Task: estimate the PBEsol on HSE06 geometries result for Au on Si's site next to interstitial C in diamond cubic Si (Fd-3m) (charge 0, spin 3/2, about Cs symmetry, nucleus: Si with 4 Si at 2.34 to 2.36 Å, 3.2 Å from the atom with the most spin, mean of 2 alike) (remark: a state with opposed spins is lower; the ground state is unsure; not a gapped ground state in this method; the isotropic part lacks core polarization).
Answer: isotropic ²⁹Si hyperfine coupling a -10.5 MHz and axial ²⁹Si hyperfine coupling b (A∥ = a + 2b) -1.41 MHz

Task: estimate the r2SCAN on HSE06 geometries result for the O-O pair (Oᵢ–Oᵢ) in 4H-SiC (P6₃mc, No. 186) (4H polytype, charge -1, spin 1/2, about C1 symmetry, nucleus: Si with 1 O at 1.81 Å and 4 C at 1.90 to 2.00 Å, 2.0 Å from the atom with the most spin) (remark: this charge is never the stable one; the isotropic part lacks core polarization).
Answer: isotropic ²⁹Si hyperfine coupling a 8.30 MHz and axial ²⁹Si hyperfine coupling b (A∥ = a + 2b) -2.34 MHz